| Crystal | Symmetry | Case | Theory | Remark | Result |
|---|---|---|---|---|---|
| tetragonal HfO2 (P42/nmc) with cation sites 3.12% occupied by Sr and O sites 1.56% vacant for compensation and 1.56% vacant uncompensated | - | stress-free, Hf31SrO62 SQS supercell, one configuration | DFT-r2SCAN | the same calculation in r2SCAN+rVV10 missed its lab check; the tetragonal cell is distorted, and is tetragonal only on average | mean static permittivity (at fixed strain) 29.2; lowest principal static permittivity (at fixed strain) 21.6; middle principal static permittivity (at fixed strain) 31.9; highest principal static permittivity (at fixed strain) 34.0 |
| single interstitial Ti atom in a-AlN | - | charge state +1, E_F at midgap, averaged over the lowest-energy site of each cell | DFT-r2SCAN | not checked against measurements; a learned potential made the glass; an electronic state is unsure | solution energy (against bulk Ti) 0.26 eV; solution energy (against a free Ti atom) -4.38 eV |
| bare Cu(111) | - | C atom (bonded to N and 3 C) of intact adsorbed tBuNHNH2, coverage 1.14 per nm² | RPBE ΔSCF on r²SCAN+rVV10 geometries | its lab check passed, but had no case like this; the hole is probably overscreened in this small cell | core-level C 1s binding energy (from the Fermi level, calibrated to one measured line) 286.91 eV |
| gas-phase ligand exchange ScCp3 + AlCl3 → ScCp2Cl + AlCpCl2 | - | - | ωB97X-D3(BJ) | - | Sc-Cl distance (new bond in the first product) 2.37 Å; Sc-Cl Mayer bond order (new bond in the first product) 1.00; Hirshfeld charge on the Sc in the first product 0.44 e; Al-C distance (new bond in the second product) 2.19 Å; Al-C Mayer bond order (new bond in the second product) 2.18; Hirshfeld charge on the Al in the second product 0.46 e |
| wurtzite ZnO | - | (v_Zn + Cu_Zn) complex, spin magnetic moments of 4 and 3 μB in charge states +1 and 0, respectively | DFT-HSE06 | the spin is unsure | mass-weighted displacement ΔQ between the charge states (+1/0) 2.62 amu^½ Å; largest displacement of an atom between the charge states (+1/0) 0.19 Å |
| Si3N4 on polar-face Al0.25Ga0.75N | - | Ga atom (bonded to 3 N at 1.95 to 1.97 Å; 1.7 Å from the defect's centre; 0.6 Å into the Al0.25Ga0.75N from the interface at the metal face (0001) of Al0.25Ga0.75N) at an N vacancy (charge +1; 1.2 Å into the amorphous Si3N4 from the interface at the metal face (0001) of Al0.25Ga0.75N) in a stack | r²SCAN ΔSCF on HSE06 geometries | atoms' shifts narrowly missed their lab check; one small model of the interface | core-level Ga 2p binding-energy shift (relative to the mean line inside the Al0.25Ga0.75N without the defect) 0.46 eV |
| In_Hf defect near the interface between amorphous HfO2 and the amorphous In3GaZn2O8 beneath it | - | 1.2 Å from interface 2 in a-HfO2, coordinated by 6 O | DFT-r2SCAN | one site in one model; a metastable level in HSE06; the same calculation in HSE06 missed its lab check | transition level above valence band of amorphous In3GaZn2O8 (0/-1) 0.22 eV |
| clean (-111) surface of HfO2 in the monoclinic phase | - | band of the C-H stretch of CH3 bonded to Si (one mode per cell) at the reacting site after the step SiMe3Cl → SiMe3* + Cl*, slab model with a cell area of 1.3 nm² | r²SCAN+rVV10 | the product may have lower forms | mean length of the stretching bonds 1.096 Å; Cartesian force constant between the bond's two atoms (along the bond) 29.8 eV/Å² |
| reaction SiCH3* + H* → CH4* + Si* on Mo/Si-terminated tetragonal MoSi2(110) | - | - | rev-vdW-DF2 | not checked against measurements | reaction energy (each species adsorbed separately) 0.01 eV |
| a-InGaZnO4 terminated by OH at an areal density of 6.9 nm⁻² | - | band of the O-H stretch of OH bonded to Ga (one mode per cell) at the reacting site before the step O-H* + WF6 → O-WF5* + HF, slab model with a cell area of 1.2 nm² | rev-vdW-DF2 | such values missed their lab check in r2SCAN+rVV10; one small patch, and a learned potential made the glass | harmonic wavenumber 3670 cm-1 |
| amorphous In-Ga-Zn oxide (In:Ga:Zn = 2:3:1) | - | O atom (bonded to 1 In and 2 Ga; 3.21 Å from the defect) at an O vacancy (charge +2; the missing O was bonded to 2 Ga and 1 Zn; nearest metals Ga at 2.0 Å, Zn at 2.1 Å, Zn at 2.7 Å, Ga at 3.2 Å and Ga at 3.2 Å) | HSE06 on r²SCAN geometries | such values missed their lab check; a learned potential made the glass; includes a lasting rearrangement of the glass | quadrupole coupling C_Q of ¹⁷O 6.00 MHz |
| uncovered monoclinic WO3 (001) | - | etch step SOCl2(g) → 2 Cl (each on 1 W) + SO (on 1 O) (SOCl2 breaking its S-Cl bond), in-plane supercell area: 1.08 nm2 | transition-state theory on r²SCAN+rVV10 | not checked against measurements | log10 of the rate of crossing the barrier in s⁻¹ (from the gas at 1 Torr, per free site, 25 °C) 0.6; log10 of the rate of crossing the barrier in s⁻¹ (from the gas at 1 Torr, per free site, 250 °C) 0.3; log10 of the rate of crossing the barrier in s⁻¹ (from the gas at 1 Torr, per free site, 600 °C) 0.4; log10 of the rate constant of crossing the barrier in s⁻¹ (from the adsorbed state, 25 °C) 2.2; log10 of the rate constant of crossing the barrier in s⁻¹ (from the adsorbed state, 250 °C) 6.3; log10 of the rate constant of crossing the barrier in s⁻¹ (from the adsorbed state, 600 °C) 8.5 |
| ordered ZnSe0.25S0.75 | P-43m | Ta_i defect, ordered alloy | r²SCAN with HSE06 band edges | a lower state may be missing; such peaks were too low in GaN | emission peak if radiative (hole capture at charge +1) 1.24 eV |
| amorphous gallium zinc oxide with an atomic Ga:Zn ratio of 5:1 | - | O atom (bonded to 2 Ga and 1 Zn at 1.84 to 1.96 Å), pristine structure from quench run 5 | LAK on r²SCAN geometries | such values missed their lab check; a learned potential made the glass | quadrupole coupling C_Q of ¹⁷O 4.67 MHz |
| reaction 2 NiCp(NO)(g) + 5/2 [AlH(CH3)2]2(g) → Ni2Al3(s) + 2 AlCp(g) + 2 CO(g) + 3/2 H2(g) + N2(g) + 8 CH4(g) | - | - | RPBE//rev-vdW-DF2 | this method missed its lab check, putting depositions too far uphill | electronic reaction energy -6.36 eV; reaction free energy with each gas at 1 bar (200 °C) -12.03 eV; reaction free energy with each gas at 1 bar (300 °C) -13.17 eV; reaction free energy with each gas at 1 bar (400 °C) -14.28 eV |
| elementary step SiF2CH3* + * → SiFCH3* + F* on Mo5Si3(110) with Si termination | - | - | r²SCAN+rVV10//rev-vdW-DF2 | the same calculation in rev-vdW-DF2 missed its lab check | activation barrier from the adsorbed reactant 0.55 eV |
| reaction Ni(Me-amd)2* → Ni(Me-amd)* + Me-amd* on Al/Ni-terminated NiAl(110) precovered with 2.4 Me-amd per nm² | - | 1.64 nm² cell, Me-amd: N,N'-dimethylacetamidinate | optB88-vdW//rev-vdW-DF2 | the same calculation in rev-vdW-DF2 missed its lab check on clean surfaces' barriers; the barrier may be far too high, as the path may not begin at the reactant's lowest pose; the saddle has no imaginary mode on a rigid slab; any barrier to entering the layer is left out | energy of the transition state relative to the gas-phase reactant -1.32 eV |
| SiH2Cl2* → SiHCl2* + H* on Co/Si-terminated CoSi(100) with 1.9 EtCp/nm² preadsorbed | - | periodic surface cell of 1.56 square nanometres | optB88-vdW//rev-vdW-DF2 | the same calculation in rev-vdW-DF2 missed its lab check on clean surfaces' barriers | reverse activation barrier from the separately adsorbed products 0.00 eV; energy of the transition state relative to the gas-phase reactant -1.51 eV |
| single Ru adatom at an A step (with a square microfacet) of Hf(0001) | - | - | transition-state theory on RPBE with PBEsol's prefactor | the same calculation in r2SCAN+rVV10 missed its lab check on barriers; the slab's magnetism may be an artefact | rate per path of hopping on the terrace (25 °C) 1.2e+07 s⁻¹; rate per path of hopping on the terrace (100 °C) 1.4e+08 s⁻¹; rate per path of hopping on the terrace (250 °C) 2.5e+09 s⁻¹; rate per path of hopping on the terrace (400 °C) 1.2e+10 s⁻¹ |
| uncovered (111) face of rhodium | - | surface Rh atom (bonded to 9 Rh, and to 2 C of the adsorbate; 0.2 Å above the adsorbate-free surface's top heavy atom) beside intact adsorbed Pt(MeCp)Me3, at a coverage of 1.01/nm² | PBEsol ΔSCF on r²SCAN+rVV10 geometries | its lab check passed, but had no case like this; partly dissociated, with a bond stretched by over 18% | core-level Rh 3d5/2 binding energy (from the Fermi level, calibrated to one measured line) 307.20 eV; core-level Rh 3d5/2 binding-energy shift (relative to the substrate's own line) -0.02 eV |
| GaAlSb2 | P-4m2 | H on Sb's site, an ordered alloy | DD-RSH-CAM | a charge may not be stable; spin-orbit coupling matters here, and is left out | transition level above valence band (+2/0) 0.23 eV; transition level below conduction band (+2/0) 0.93 eV |
| dissociation of adsorbed HF into F and H on the mixed Al/Ir-terminated (110) surface of IrAl at a precoverage of 11.7 F per nm² | - | periodic surface cell of 1.02 square nanometres | harmonic transition-state theory on RPBE//rev-vdW-DF2 | the layer has a lower arrangement that the search missed; the surface itself rearranges; counts from the reactant's rearranged layer; the top may be too high, as its layer is in a higher form than the reactant's; may include a further rebuilding of the surface; any barrier to entering the layer is left out | log10 of the reaction probability per collision from the gas (300 °C, if the layer doesn't block it) -7.3 |
| initially bare TiN(100), then modified (N replaced by 3 F: 1.4 per nm²) | - | recoil ejection of TiF2 from the surface, kick along the outward normal to the group TiF2 as a whole with ligands that it shared with its neighbours, which has 4 Ti-N and 4 F-Ti bonds to the surface and whose Ti lies 1.79 Å below the highest atom, 0.71 nm² cell at 0 K, one trajectory after a recoil of 9.158 eV | r²SCAN molecular dynamics | - | kinetic energy of the TiF2 along the normal (at 137.66 fs) 1.06 eV; kinetic energy of the TiF2 along the normal (at 171.34 fs) 0.89 eV; kinetic energy of the TiF2 along the normal (at 207.83 fs) 0.77 eV |
| CuSbP2S6 monolayer, CuInP2S6 structure type | - | uniform polarization reversal at fixed lattice, at the transition state | r²SCAN+rVV10 | not checked against measurements | shortest Sb-S distance (Sb with 6 neighbors) 2.66 Å; longest Sb-S distance (Sb with 6 neighbors) 2.90 Å; shortest Cu-S distance (Cu with 6 neighbors) 2.29 Å; longest Cu-S distance (Cu with 6 neighbors) 3.41 Å |